DFT results

[r²SCAN on r²SCAN+rVV10 geometries] Y2O3(111) (bixbyite, clean surface), O atom (in ClMoO2; bonded to Mo, and to Y of the surface) of reacted MoO2Cl2 (split into ClMoO2 (on O and Y) and Cl (on Y)), at a coverage of 0.52/nm² (remark: other products may be lower): Bader charge on O in the ground state = -0.97 e
[r²SCAN on r²SCAN+rVV10 geometries] clean Cu(111) surface, O atom (in CO; bonded to C) of reacted W(CO)6 (split into C5O5W (on Cu) and CO (on Cu)), at a coverage of 1.14/nm² (remark: other products may be lower): Bader charge on O in the ground state = -1.07 e, Bader charge of O with the core hole (hole charge included) = -0.73 e, ΔN_Bader of the adsorbate (core-hole state minus ground state, overestimates charge transfer) = 1.02
[DFT (r2SCAN)] β-silicon nitride, pair made of a phosphorus atom occupying a silicon lattice site and oxygen at an interstitial site (P_Si–O_i), charge -1, atom: O with 1 P at 1.49 Å, part of the defect: ground-state Bader charge of O = -1.52 e
[r²SCAN on r²SCAN+rVV10 geometries] clean monoclinic HfO2(-111) surface, surface O atom (bonded to 2 Hf, and to Si of the adsorbate; 0.1 Å above the adsorbate-free surface's top heavy atom) beside reacted Si2H6 (split into SiH3 (on O) and SiH3 (on Hf)), at a coverage of 0.76/nm² (remark: other products may be lower): Bader charge on O in the ground state = -1.51 e, Bader charge of O with the core hole (hole charge included) = -0.89 e
[DFT (r2SCAN)] monoclinic gallia, pair made of a sulfur atom occupying an oxygen lattice site and an oxygen interstitial (S_O–O_i), charge state 0, at the O site coordinated by 3 Ga at 1.84–1.94 Å: Bader charge on a single O atom at 3.0 Å from the defect centre = -1.31 e, Bader charge on a single Ga atom at 3.1 Å from the defect centre = 2.00 e, Bader charge on a single O atom at 3.2 Å from the defect centre = -1.30 e, q_Bader(O) averaged over 2 atoms 3.6 Å from the defect center = -1.30 e
[r²SCAN on r²SCAN+rVV10 geometries] α-cristobalite SiO2(101) with OSiMe3 and OH coverages of 2.4 and 2.4 nm⁻², O atom (in C5H8O2; bonded to C, and to Si of the surface; accepting an H bond from O) of reacted acetylacetone (enol) (turned into C6H11O2 (with CH3 from the slab, on Si)), at a coverage of 0.61/nm² (remark: one of several forms of this termination; other products may be lower): Bader charge on O in the ground state = -1.40 e, Bader charge of O with the core hole (hole charge included) = -0.81 e, ΔN_Bader of the adsorbate (core-hole state minus ground state, overestimates charge transfer) = 0.30
[r²SCAN on r²SCAN+rVV10 geometries] hydroxylated (-111) face of monoclinic-phase ZrO2 bearing 4.5 bridging OH groups per square nanometer, surface O atom (bonded to 2 H and Zr; accepting an H bond from O, donating an H bond to O; 0.7 Å above the adsorbate-free surface's top heavy atom) beside reacted H2O2 (split into HO2 (on Zr) and H (on O)), at a coverage of 0.75/nm² (remark: other products may be lower): Bader charge on O in the ground state = -1.31 e, Bader charge of O with the core hole (hole charge included) = -0.82 e
[DFT (r2SCAN)] InGaZnO4 (P2/m), Al on Zn's site next to Li on Zn's site, Ga and Zn ordered in rows, charge 0: Bader charge on a single O atom at 1.3 Å from the defect centre = -1.38 e, Bader charge on a single O atom at 1.5 Å from the defect centre = -1.44 e, O Bader charge averaged over 2 atoms of the type with the lower signed value among 2 types 2.7 Å from the defect center = -1.45 e, q_Bader(O) at 2.7 Å from the defect centre (mean of 2 atoms, higher-valued of 2 distinct sets there) = -1.32 e, q_Bader(Ga) averaged over 4 atoms 2.8 Å from the defect center = 1.92 e, q_Bader(O) for one atom 3.3 Å from the defect center (lower of 2 distinct values at this distance) = -1.40 e
[DFT (r2SCAN)] TaN(001)/a-HfO2/TaN(001) (+4.8 O/nm²), O atom (bonded to 4 Hf at 2.14 to 2.33 Å; 4.2 Å into the amorphous HfO2 from the electrode's outer plane) in a stack (remark: one small model of the interface; the stack has a lower, rebuilt form): Bader charge on O in the ground state = -1.37 e, electron gain on the core-hole atom in bands within about 1 eV of the Fermi level = 0.00
[r²SCAN on r²SCAN+rVV10 geometries] (2×2)-O_fcc/Ir(111) at θ_O = 0.25, O atom (bonded to C and Al, and to Ir of the surface) of intact adsorbed AlMe2(OiPr), at a coverage of 0.98/nm² (remark: at best metastable, as a reacted form is lower): Bader charge on O in the ground state = -1.22 e, Bader charge of O with the core hole (hole charge included) = -0.77 e, ΔN_Bader of the adsorbate (core-hole state minus ground state, overestimates charge transfer) = 0.41
[r²SCAN on r²SCAN+rVV10 geometries] amorphous Al2O3 bearing 7.2 OH groups per square nanometer, surface O atom (bonded to H and Al, and to Mo of the adsorbate; 0.5 Å below the adsorbate-free surface's top heavy atom) beside intact adsorbed MoOCl4, at a coverage of 0.90/nm² (remark: one small patch, and a learned potential made the glass; the surface is metastable, as it has a lower form): Bader charge on O in the ground state = -1.39 e, Bader charge of O with the core hole (hole charge included) = -1.04 e
[r²SCAN on r²SCAN+rVV10 geometries] pristine (101) facet of anatase TiO2, O atom (bonded to Mo, and to Ti of the surface) of intact adsorbed MoO2Cl2, at a coverage of 0.86/nm² (remark: partly dissociated, with a bond stretched by over 18%): Bader charge on O in the ground state = -0.94 e, Bader charge of O with the core hole (hole charge included) = -0.63 e, ΔN_Bader of the adsorbate (core-hole state minus ground state, overestimates charge transfer) = 0.29
[DFT (r2SCAN)] monoclinic HfO2(010) sandwiched between TiN(001) electrodes, O atom (bonded to 2 Hf at 1.96 to 1.99 Å and 1 Ti at 2.06 Å; 2.0 Å into the monoclinic HfO2(010) from the electrode's outer plane) in a stack (remark: one small model of the interface; the stack has a lower, rebuilt form): Bader charge on O in the ground state = -1.31 e, electron gain on the core-hole atom in bands within about 1 eV of the Fermi level = -0.01
[DFT (r2SCAN)] wurtzite zinc(II) oxide, antimony atom occupying a zinc lattice site (SbZn), charge +3, atom: O with 1 Sb at 1.93 Å and 3 Zn at 2.08 to 2.16 Å, 1.9 Å from the defect: ground-state Bader charge of O = -1.25 e, O Bader charge variation ΔQ with respect to the perfect lattice = 0.02 e
[DFT (r2SCAN)] rhombohedral lanthanum aluminum oxide (R-3c, no. 167), fluorine atom occupying an oxygen lattice site (FO), charge +1, atom: O with 2 Al at 1.82 to 1.89 Å and 4 La at 2.53 to 2.88 Å, 3.8 Å from the defect: ground-state Bader charge of O = -1.57 e, O Bader charge variation ΔQ with respect to the perfect lattice = -0.02 e
[DFT (r2SCAN)] trimolybdenum silicide (Pm-3n, no. 223), oxygen interstitial migration, at the highest-energy saddle point for 3D diffusion, O coordinated by 4 Mo and 1 Si: Bader charge on O = -1.28 e, O Bader volume = 8.2 Å^3